According to PBEsol, MgZn5S4Se2 in P3m1, #156 (+2% equibiaxial strain in (0001)) (remark: without LO-TO splitting) has an ω_max(Γ) of 378 cm-1.
At the r²SCAN level, VFeF6 in R-3, #148 (remark: doubtful: the run may have ended in a false, metastable or unconverged electronic or spin state; without LO-TO splitting) shows an ω_max(Γ) of 570 cm-1.
At the SevenNet-0 (machine-learned potential) level, MgAgZn2 in P4/mmm, #123 (in the MgPdZn2 lattice) (remark: without LO-TO splitting) shows an ω_max(Γ) of 275 cm-1.
According to PBEsol, Sn2PbSSeTe in I4mm, #107 (remark: without LO-TO splitting) has an ω_max(Γ) of 158 cm-1.
At the r²SCAN level, Mo3N in P6322 (remark: without LO-TO splitting) shows an ω_max(Γ) of 593 cm-1.
At the r²SCAN+D3(BJ)-ATM level, BaHSI in P63mc (remark: without LO-TO splitting) shows an ω_max(Γ) of 2695 cm-1.
At the LDA level, Cd2Zn2S3Te in R3m, #160 (remark: without LO-TO splitting) shows an ω_max(Γ) of 338 cm-1.
At the PET-OMat-S (machine-learned potential) level, Cu2MnGeSe3Te in Cm, #8 (remark: without LO-TO splitting) shows an ω_max(Γ) of 230 cm-1.
At the HSE06 level, Ca2Rh3As in R-3m, #166 (+1% equibiaxial strain in (0001)) (remark: without LO-TO splitting) shows an ω_max(Γ) of 260 cm-1.
At the PBEsol level, TaVCu6Zn4 in I4/mmm, #139 (20 GPa) (remark: without LO-TO splitting) shows an ω_max(Γ) of 327 cm-1.
According to HSE12s, Ti2N in P-3m1, #164 (in the Hf2N lattice) (remark: without LO-TO splitting) has an ω_max(Γ) of 426 cm-1.
At the r²SCAN level, Ta3P5 in Cmcm (+3% biaxial strain in the (010) plane) (remark: without LO-TO splitting) shows an ω_max(Γ) of 418 cm-1.